* NiAgCu$_{4}$ [Pm, no. 6]: DFT-PBEsol ΔE$_{f}$ 0.08 eV per atom